{"formula": "LaPt2GeSi", "sg": "P4/nmm", "xc": "r2SCAN meta-GGA", "La 5d projected DOS at the Fermi level (states/eV per La atom)": 0.70, "La 4f projected DOS at the Fermi level (states/eV per La atom)": 0.092, "Pt 5d projected DOS at the Fermi level (states/eV per Pt atom)": 0.34, "Ge 4s projected DOS at the Fermi level (states/eV per Ge atom)": 0.10, "Ge 4p projected DOS at the Fermi level (states/eV per Ge atom)": 0.29, "Si 3p projected DOS at the Fermi level (states/eV per Si atom)": 0.49}
{"formula": "LaNiAuSn2", "sg": "P4/nmm", "xc": "r2SCAN meta-GGA", "avg. Im ε_inter for λ from 800 to 2500 nm": 26}